HISS predicts that cubic PbIrNb (space group F-43m, #216) has a volume of 20.2 Å³ per atom.
SCAN+rVV10 gives substitutional Sn on the Bi site in monoclinic BiTeO3I (space group P2_1/c, #14) (1/4 substitution) (remark: doubtful: it includes the strain energy of another functional's geometry) a substitution energy of 0.33 eV.